First-principles data

Calculations on the recoil ejection of H2O from the surface of α-quartz SiO2(0001) with 9.7 geminal silanols per nm², then modified (added HF: 1.4 per nm²) (kick along the outward normal to the group H2O as a whole, which has no covalent bonds to the surface and whose H is outermost, 1.44 nm² cell at 0 K, one trajectory after a recoil of 0.7655 eV) with r2SCAN molecular dynamics (remark: may be off, as the trajectory didn't conserve energy well) yield an E<sub>kin</sub>,⊥(H<sub>2</sub>O) at t = 19.3 fs of 0.65 eV, an E<sub>kin</sub>,⊥(H<sub>2</sub>O) at t = 38.8 fs of 0.49 eV, an E<sub>kin</sub>,⊥(H<sub>2</sub>O) at t = 62.8 fs of 0.35 eV and an E<sub>kin</sub>,⊥(H<sub>2</sub>O) at t = 91.3 fs of 0.25 eV.